{"compound": "CdBe₂Se₃", "space_group": "#36", "system": "temperature: 900, bands: hse06, carriers: electrons, doping: 19", "method": "r2SCAN's bands fitted to HSE06's (with spin-orbit coupling)", "input bandgap (HSE06+SOC) [eV]": 3.29}
{"compound": "SrCuScTe3", "space_group": "Cmcm", "method": "r2SCAN's bands fitted to HSE06's (with spin-orbit coupling)", "input bandgap (HSE06+SOC) [eV]": 0.65}